Computed values

| compound | symmetry | case | functional | remark | E$_{surf}$ [J m-2] |
|---|---|---|---|---|---|
| Tl3PmCl6 | P21/c | (21-2) surface | r2SCAN+rVV10 | perhaps lowered by a distortion | 0.26 |
| W$_{3}$K$_{8}$S$_{7}$(0001) slab | R$\bar{3}$, rhombohedral | - | r2SCAN | - | 0.15 |
| Pt$_{11}$Ge$_{6}$(231) slab | Amm2, orthorhombic | - | PBEsol | - | 1.36 |
| Hf$_{2}$LiN$_{3}$(0001) slab | P$\bar{3}$m1, trigonal | - | PBEsol | may be polar | 1.93 |
| CdBe2S3 | Cmc21 | (310) surface | r2SCAN+rVV10 | - | 0.68 |
| HgAgHf$_{6}$(221) slab | Pm$\bar{3}$, cubic | - | r2SCAN+rVV10 | - | 2.20 |
| Zn$_{2}$Ag$_{3}$Cu(310) slab | C2/m, monoclinic | - | r2SCAN | - | 0.99 |
| ZrHf$_{2}$LuN$_{5}$(001) slab | Cm, monoclinic | - | r2SCAN | - | 1.49 |